{"formula": "InGeSe₃(101̄2) surface", "sg": "P3̄1m, #162", "case": "Se termination above Se, InGe, Se and Se, from the bulk band edges", "xc": "DFT-HSE06", "VBM depth below vacuum [eV]": 6.21}
{"formula": "ZrO2", "sg": "Pca21", "case": "interstitial P", "xc": "DFT-HSE06", "transition level (-/3-) above E_v [eV]": 4.10, "transition level (-/3-) below E_c [eV]": 1.41}